Calculated properties

With PBEsol ΔSCF on r²SCAN+rVV10 geometries, we obtain for a surface Ru atom (bonded to 2 H and 9 Ru, and to N of the adsorbate; 0.2 Å above the adsorbate-free surface's top heavy atom) beside reacted Sn(NMe2)4 (split into C6H18N3Sn (on Ru) and C2H7N (with H from the slab, with no bond to the surface)) on 1 ML H(fcc)/Ru(0001) (surface coverage 0.99 nm⁻²) (remark: its lab check passed, but had no case like this; other products may be lower) a core-level Ru 3d5/2 binding energy (from the Fermi level, calibrated to one measured line) of 279.93 eV and a core-level Ru 3d5/2 binding-energy shift (relative to the substrate's own line) of -0.06 eV.